{"compound": "CuIn2PSe2", "space_group": "I-4m2", "system": "temperature: 300", "method": "hybrid DFT (HSE06)", "HSE06 lattice thermal conductivity κ_lat in the c direction at room temperature from the phonon Boltzmann equation [W/m·K]": 6.21}
{"compound": "Mg2Mo3O8 (magnesium molybdenum oxide)", "space_group": "P6_3mc", "method": "r²SCAN+U", "crystal density [g cm⁻³]": 5.41, "energy above the convex hull of competing phases [meV per atom]": 68}